Computed values

Ni(001) on MgAl2O4(001) (spinel structure) by r²SCAN+rVV10 with HSE06 band edges → electron barrier height 3.31 eV
SiO2(101) (P4_12_12) deposited on single-layer MoSe2 by r²SCAN+rVV10 (remark: this method missed its lab check) → out-of-plane static dielectric constant of the film 4.09
La0.5Y0.5Sc0.75In0.25O3/CaSnO3 heterostructure on SrTiO3(001) by a dielectric-dependent hybrid + spin-orbit coupling (remark: this method failed a lab check: barrier for electrons) → conduction-band edge of the second layer above that of the first layer -2.332 eV
I4mm Pb2ZrTiO6(110) [perovskite (100)] on Pm-3m BaZrO3(100) by r²SCAN+rVV10 with HSE06 band edges → valence-band edge of the film above that of the substrate 0.70 eV
1T-PdTe2(0001) deposited on tetragonal ZnSnAs2(110) by r²SCAN+rVV10 → minimum atom–atom distance between film and substrate 2.70 Å, interfacial dipole 0.14 eV
Al2O3 with an AlCu metal gate by r²SCAN with HSE06 band edges (remark: a learned potential made the glass; doubtful) → hole barrier height 4.439 eV
antifluorite Rh2P(110) deposited on γ-AgI(110) by r²SCAN+rVV10 (remark: this method failed a lab check: work of separation) → work of separation 0.99 J m-2
Lu0.8Si0.2O1.6 on top of GaAs by DFT-r2SCAN (remark: a learned potential made the glass; this method failed its lab check) → ρ (insulator) 7.930 g/cm3, optical dielectric constant of the insulator 3.351
Cmcm V2B3(010) on P42/mnm MgF2(100) by r²SCAN+rVV10 with HSE06 band edges (remark: this method failed a lab check: a barrier's change between two metals on one substrate) → electron barrier height 2.11 eV, hole barrier height 7.52 eV
R-3m RbPrSe2(0001) on P-3m1 TiS2(0001) by r²SCAN+rVV10 → work of separation 0.39 J m-2, minimum atom–atom distance between film and substrate 3.26 Å, interfacial dipole -3.57 eV
antifluorite Ir2P(111)/hexagonal PbI2(0001) [4H polytype] by r²SCAN+rVV10 with HSE06 band edges (remark: this method failed a lab check: a barrier's change between two metals on one substrate) → hole barrier height 1.12 eV
ZrRu in contact with 6H-SiC(0001) by r²SCAN with HSE06 band edges (remark: this method failed its lab check) → electron barrier height 1.05 eV, hole barrier height 1.86 eV
cubic HfW2(110) deposited on cubic GaP(110) by r²SCAN+rVV10 (remark: this method failed a lab check: work of separation) → work of separation 3.71 J m-2
hexagonal Ni3N(0001)/cubic C(111) by r²SCAN+rVV10 with HSE06 band edges (remark: this method failed a lab check: a barrier's change between two metals on one substrate) → electron barrier height 4.45 eV, hole barrier height 0.86 eV
SiO2 with a Cu3Ca metal gate by DFT-r2SCAN (remark: a learned potential made the glass) → effective gate work function φm,eff 3.205 eV, metal work function after separation from the dielectric 2.568 eV, W_sep (unrelaxed) 2.090 J m-2
cubic PdCu3(110) deposited on cubic TiC(100) by r²SCAN+rVV10 → work of separation 2.57 J m-2, minimum atom–atom distance between film and substrate 1.93 Å, contact potential difference V_CPD -0.18 eV
α-SrTa2O6(100) on cubic GaN(110) by r²SCAN+rVV10 with HSE06 band edges → valence-band edge of the film above that of the substrate -2.07 eV, conduction-band edge of the film above that of the substrate -0.27 eV
SiO2 with an Au3Mg metal gate by DFT-r2SCAN (remark: a learned potential made the glass) → effective gate work function φm,eff 3.971 eV, metal work function after separation from the dielectric 3.877 eV, W_sep (unrelaxed) 0.896 J m-2
Li on CdZnTe2(001) by r²SCAN with HSE06 band edges (remark: this method failed a lab check: a barrier's change between two contacts on one III–V crystal; this method failed a lab check: a barrier's change between two nitrides or other such compounds on Si or Ge) → electron barrier height -0.43 eV, hole barrier height 1.91 eV
I4/m Zr5Te4(110) on C2/c CaGa4O7(110) by r²SCAN+rVV10 (remark: this method failed a lab check: work of separation) → work of separation 1.51 J m-2
rock-salt MgO(100) on half-Heusler YNiSb(100) by r²SCAN+rVV10 with HSE06 band edges → valence-band edge of the film above that of the substrate -3.88 eV, conduction-band edge of the film above that of the substrate 2.41 eV
cubic HfW2(111) deposited on rhombohedral HgIn(01-12) by r²SCAN+rVV10 → work of separation 3.40 J m-2, minimum atom–atom distance between film and substrate 2.88 Å, contact potential difference V_CPD 0.87 eV
cubic SrTiO3(100) on anti-PbCl2-type Cs2S(001) by r²SCAN+rVV10 with HSE06 band edges → valence-band edge of the film above that of the substrate -2.11 eV, conduction-band edge of the film above that of the substrate -2.00 eV
Pt2Si on Ga2AsSb(001) by DFT-r2SCAN → interface energy 0.66 J m-2